Computed values

compound & symmetry & theory & computed band gap Eg [eV] \\
\hline
GaYN2 & Cm & PBE0@PBE & 3.28 \\